DFT results

With r2SCAN meta-GGA, we obtain for monoclinic BaSrMgSi2O7 in P21 a calculated band gap of 5.24 eV.
With r2SCAN+U, we obtain for monoclinic NdFeGe2O7 in P21/c a formation energy of -2.34 eV atom⁻¹.
With r2SCAN meta-GGA, we obtain for tetragonal PbTh2N2 in I4/mmm a cell volume per atom of 24.1 A^3/atom.
With r2SCAN meta-GGA, we obtain for the monoclinic CaHfGeO5(100) surface in C2/c an ionization potential of 6.73 eV.
With r2SCAN meta-GGA, we obtain for tetragonal LaAu2Si2 in I4/mmm a calculated band gap of 0.00 eV.
With r2SCAN meta-GGA, we obtain for the (03-1) surface of Cu13Ga2 in P-1 an E_surf of 1.38 J m⁻².
With r2SCAN meta-GGA, we obtain for hexagonal MgNi3Ga2 in P63/mmc a bulk modulus K of 132 GPa.
With r2SCAN+rVV10, we obtain for tetragonal BeCdSn2P4 in I-4 a Debye velocity vD of 3.33 km s⁻¹, a maximum sound velocity over all directions of 5.68 km s⁻¹, a slowest speed of sound in any crystal direction of 2.45 km s⁻¹, a polycrystalline acoustic impedance of 24.0 MRayl and a Cahill minimum thermal conductivity κ_min at 300 K of 0.73 W/(m K).